{"formula": "LiLa2Rh", "sg": "Fm-3m", "xc": "isotropic Eliashberg theory in PBEsol", "superconducting temperature by isotropic Eliashberg theory [K]": 6.5}
{"formula": "ZrW2", "sg": "Fd-3m", "xc": "isotropic Eliashberg theory in PBEsol", "superconducting temperature by isotropic Eliashberg theory [K]": 0.0, "observed": "superconducting temperature = 2.16 K"}
{"formula": "TlCu4Se3", "sg": "P4/mmm", "xc": "isotropic Eliashberg theory in PBEsol", "superconducting temperature by isotropic Eliashberg theory [K]": 0.0}
{"formula": "Li2MgGa", "sg": "F-43m", "xc": "isotropic Eliashberg theory in r2SCAN", "superconducting temperature by isotropic Eliashberg theory [K]": 0.1}
{"formula": "D022 TiAl3", "sg": "I4/mmm", "xc": "isotropic Eliashberg theory in PBEsol", "superconducting temperature by isotropic Eliashberg theory [K]": 0.0}
{"formula": "TiMo", "sg": "Fd-3m", "xc": "isotropic Eliashberg theory in PBEsol", "superconducting temperature by isotropic Eliashberg theory [K]": 12.6, "observed": "Ti0.5Mo0.5 (alloy, β, Im-3m): superconducting temperature = 1.8 K (polycrystal, quenched from 1100 °C, magnetic)"}
{"formula": "LaCuAl4Si2", "sg": "P4/mmm", "xc": "isotropic Eliashberg theory in PBEsol", "superconducting temperature by isotropic Eliashberg theory [K]": 2.4}
{"formula": "Li2AuSn", "sg": "F-43m", "xc": "isotropic Eliashberg theory in PBEsol", "superconducting temperature by isotropic Eliashberg theory [K]": 0.2}
{"formula": "Zr4Cu3", "sg": "P6/mmm", "xc": "isotropic Eliashberg theory in PBEsol", "superconducting temperature by isotropic Eliashberg theory [K]": 15.6}
{"formula": "ThSnH", "sg": "Cmcm", "xc": "isotropic Eliashberg theory in PBEsol", "superconducting temperature by isotropic Eliashberg theory [K]": 2.3}
{"formula": "L12 YPt3", "sg": "Pm-3m", "xc": "isotropic Eliashberg theory in PBEsol", "superconducting temperature by isotropic Eliashberg theory [K]": 0.0}
{"formula": "TiNb3CuGe", "sg": "C2", "xc": "isotropic Eliashberg theory in PBEsol", "superconducting temperature by isotropic Eliashberg theory [K]": 0.4}